Calculated properties

Calculations on a sheet of Sc2SeTe2 with DFT (PBE) yield a mean NN distance of 2.801 Å, a vertical distance between the top and bottom atoms of 6.711 Å, a unit-cell parameter a of 4.071 Å and a mean distance d_avg of the 6 nearest atoms from the Sc site of 2.899 Å.